When a sheet of Zn3PbSi2Cl18 is calculated with LDA, the ionization potential is 7.7 eV.
In the lab, SiO2 (amorphous) shows an ionisation energy of 9.4 eV. We ran PBE on the (110) surface of orthorhombic tridymite (SiO2) (C2221) (13.1 Å film) and found that its ionization potential is 6.5 eV.
When MgGeP2(010) (Pna2_1, No. 33) (4.1 Å slab) is calculated with PBE+D3(BJ), the ionization potential is 5.6 eV.
When an atomically thin sheet of SiH (P-3m1, No. 164) (1-layer slab) is calculated with rev-vdW-DF2, the ionization potential is 5.3 eV.
We ran LDA on the (11-20) surface of CdZrCSe (P3m1) (6.0 Å film) and found that its ionization potential is 3.6 eV.
When wurtzite SiC(10-10) (13.3 Å film with H-terminated surfaces) is calculated with PBE0@PBE, the ionization potential is 5.9 eV.
We ran HSE06@PBE on the (11-20) surface of GaAlP2 (R3m) (3.9 Å film) and found that its ionization potential is 6.3 eV.
When Ag4WO4(001) (I4/mmm, No. 139) (9.7 Å slab) is calculated with LDA, the ionization potential is 5.6 eV.
When the (010) surface of GaAl2P3 (Cc) (17.5 Å film) is calculated with HSE06@PBE, the ionization potential is 6.0 eV.
When ZnSiO3(100) (C2/m, No. 12) (17.8 Å slab) is calculated with PBE, the ionization potential is 6.3 eV.
When a sheet of Sb4Se3Te3 (Pm) (1 layer) is calculated with HSE06@PBE (remark: doubtful), the ionization potential is 5.0 eV.
When rock-salt LiBr(001) (13.5 Å slab) is calculated with revPBE+D3(BJ), the ionization potential is 6.8 eV.